Calculated properties

orthorhombic Cd2GaTaAs4 (Pmm2, #25) / r2SCAN (remark: without LO-TO splitting) / highest optical phonon frequency at Γ: 259 1/cm
trigonal Ge2Si3C3Sn2 (P3m1, #156) / MACE-MPA-0 (machine-learned potential) (remark: without LO-TO splitting) / highest optical phonon frequency at Γ: 663 1/cm